At the r2SCAN meta-GGA level, Na2SeS (P63mc, no. 186) (biaxial ε_∥ = -1.6%, (10-10) plane) shows a volume of 22.9 Å³/atom. At the DFT (PBEsol) level, Cd4Se2STe (P1) (P1 order with 60% unlike pairs) (remark: doubtful: it relaxed to a cell whose proportions differ from the given one's by over 8%) shows a volume of 28.7 Å³/atom. According to HISS, Ta2Se3 (P21/m, no. 11) (biaxial ε_∥ = +0.75%, (100) plane) has a volume of 20.2 Å³/atom. At the r2SCAN+SOC level, InPd6Te (P4/mmm) shows a volume of 16.3 Å³/atom. According to HSE06 hybrid DFT, SrAg3Al2 (P6/mmm, no. 191) (+3% [0001] uniaxial strain) has a volume of 21.4 Å³/atom. At the HSE06 hybrid DFT level, Sr6TeS4Se (C2/m, no. 12) shows a volume of 29.7 Å³/atom. At the r2SCAN meta-GGA level, Nb2GeO6 (C2/c) shows a volume of 12.7 Å³/atom. According to MACE-MPA-0 (machine-learned potential), InAlB2P4 (I-42m, no. 121) has a volume of 16.8 Å³/atom.